First-principles data

compound  symmetry  method  remark  formation energy [eV/atom]
HfZrBi  I4/mmm  AM05  -  -0.22
Ti-Rh-Zn-Mg compound TiRh4Zn2Mg  No. 123  DFT-r2SCAN  -  -0.69
AgAl5  P4/mmm  MACE-MPA-0 (machine-learned potential)  -  -0.01
Pb2HfSiO8  No. 119  AM05  doubtful: it includes the strain energy of another functional's geometry  -1.75
TaNbMo2  C2/m  BEEF-vdW  -  -0.09
potassium barium iodide (KBaI3)  No. 63  PET-OMat-S (machine-learned potential)  -  -1.78
Be3CdSe3Te  No. 160  revTPSS  -  -0.56
ZnHgCd2TeSe2S  No. 6  DFT-HSE06  -  -0.62